Computed values

r2SCAN predicts that a Ga atom (bonded to 5 O; to 6 O without the defect; 2.49 Å from the defect) at an O vacancy holding one H (charge -1; as H on metal; the missing O was bonded to 1 In and 3 Ga; nearest metals Ga at 2.0 Å, Ga at 2.2 Å, Ga at 2.5 Å, In at 2.5 Å and In at 2.9 Å) in a-InGaZnO4 (remark: such values missed their lab check; a learned potential made the glass; metals trap two of the electrons, and in HSE06 such forms are almost never as stable as charge +1) has a NQCC C_Q for Ga-71 of 18.4 MHz and an EFG tensor asymmetry of 0.12.